DFT results

formula & case & method & remark & maximum total ionisation cross section by electron impact [Å²] & electron energy at the ionization cross section maximum [eV] \\
\hline
gaseous MgH(NH2) & name: amidohydridomagnesium & binary-encounter-Bethe (BEB) theory on Hartree-Fock orbitals with an ωB97M-V threshold & not checked against measurements & 6.28 & 60 \\